Computed values

Calculations on neutral antisite Mo on the Te sublattice (Mo$_\text{Te}$) in Mo1 S2 Te2 W1 in #187 (-1.6% biaxial strain in the (0001) plane of the ordered structure, 24-atom supercell, referenced to the pure elements) with rVV10 yield a formation energy of 2.89 eV.
With SCAN, we obtain for a neutral Te-on-Pt antisite (next to 3 Pt and 3 Te) in Pt2Te3 in C2/m (30-atom cell, Pt-rich) (remark: doubtful: it includes the strain energy of another functional's geometry) a formation energy of 2.58 eV.
Calculations on a neutral vacant Al site (Va$_\text{Al}$) (site 3 of 5) in Al5 Ga3 P4 Sb4 in #160 (pure-element reservoirs, 48-atom supercell) with LDA (remark: doubtful: it includes the strain energy of another functional's geometry) yield a formation energy of 3.52 eV.
Calculations on a neutral vacant Zn site (Va$_\text{Zn}$) in Ba1 Mg2 Si3 Zn2 in #115 (pure-element reservoirs, 32-atom supercell) with AM05 (remark: doubtful: it includes the strain energy of another functional's geometry) yield a formation energy of 1.06 eV.
Calculations on a neutral vacant Hf site (Va$_\text{Hf}$) (site 2 of 3) in C2 Hf3 N2 Zr1 in #25 (pure-element reservoirs, 32-atom supercell) with vdW-DF-cx (remark: doubtful: it includes the strain energy of another functional's geometry) yield a formation energy of 5.57 eV.
Calculations on neutral interstitial Te (Te$_\text{i}$) in Bi1 Sb3 Se1 Te5 in #8 (pure-element reservoirs, 30-atom supercell) with PBE+D3(BJ) yield a formation energy of 1.97 eV.
Calculations on a neutral vacant P site (Va$_\text{P}$) (site 3 of 4) in Al3 As2 In3 P4 in #8 (pure-element reservoirs, 36-atom supercell) with PBEsol yield a formation energy of 2.61 eV.
Calculations on a neutral vacant Si site (Va$_\text{Si}$) in fluorite-type cobalt disilicide (Co-rich case, periodic cell with 24 atoms) with SevenNet-l3i5 (machine-learned potential) yield a formation energy of 1.52 eV.
Calculations on neutral antisite Ge on the Te sublattice (Ge$_\text{Te}$) in alpha-germanium monotelluride (in-plane strain: -1.5% biaxial, plane: (0001), cell size: 32 atoms, μ_Ge at the Ge-rich limit) with PBEsol yield a formation energy of 1.00 eV.
Calculations on a neutral vacant Se site (Va$_\text{Se}$) (site 3 of 3) in Ga1 In3 Se3 Te1 in #156 (pure-element reservoirs, 32-atom supercell) with r²SCAN+D4 (remark: doubtful: it includes the strain energy of another functional's geometry) yield a formation energy of 2.74 eV.
With PBEsol, we obtain for a neutral vacant Co site (Va$_\text{Co}$) (next to 6 Co, 2 Ge and 5 Si) in Co4 Ge1 Si3 in #146 (pure-element reservoirs, 32-atom supercell) (remark: doubtful: it includes the strain energy of another functional's geometry) a formation energy of 1.23 eV.
Calculations on a neutral Sb-on-Al antisite in InAlSb2 in P-4m2 (under +1% of biaxial strain in the (001) plane, 32-atom cell, from the pure elements) with PBEsol yield a formation energy of 1.52 eV.
Calculations on a neutral Se-on-W antisite (next to 6 Se) in WSeTe in P-6m2 (24-atom cell, from the pure elements) with PBE+D3(BJ) yield a formation energy of 3.98 eV.
Calculations on neutral antisite As on the Al sublattice (As$_\text{Al}$) (site 1 of 2) in Al2 As3 B1 in #156 (pure-element reservoirs, 24-atom supercell) with MACE-MPA-0 (machine-learned potential) yield a formation energy of 1.70 eV.
With LDA, we obtain for a neutral vacant Mg site (Va$_\text{Mg}$) in MgAgSb (magnesium silver antimonide) in #119 (24-atom supercell at +1.2% equibiaxial strain parallel to (001), pure elements as reservoirs) (remark: doubtful: it includes the strain energy of another functional's geometry) a formation energy of 1.34 eV.
Calculations on neutral antisite Ge on the Si sublattice (Ge$_\text{Si}$) (4-fold site) in C1 Ge1 Si2 in #160 (pure-element reservoirs, 28-atom supercell) with LDA yield a formation energy of 0.54 eV.